First-principles data

Calculations on ScBiO2S [P4mm, tetragonal] with BEEF-vdW yield a volume per atom of 18 Å³ per atom.
Calculations on LaYRu2Co2B4 [C222] (+1.5% uniaxial strain along [100], other dimensions held) with rev-vdW-DF2 yield a mean density of states in a window of roughly ±0.2 eV centred on E_F of 0.272 states/eV per atom, a strain energy per atom of 3.017 meV per atom and a uniaxial stress (tension positive) of 4.704 GPa.
With HISS, we obtain for SnPbTe2 [R3m, rhombohedral] ([1-100] axis strained uniaxially by +1.2%) a volume per atom of 35 Å³ per atom.
With PET-OMAD-S (machine-learned potential), we obtain for Ga3InMg2O8 [R-3m, rhombohedral] a shear modulus (VRH average) of 55.36 GPa, an E_VRH of 148.9 GPa, a second-order elastic constant C11 of 255.5 GPa, a second-order elastic constant C12 of 118.4 GPa, a second-order elastic constant C13 of 96.30 GPa and a second-order elastic constant C33 of 305.1 GPa.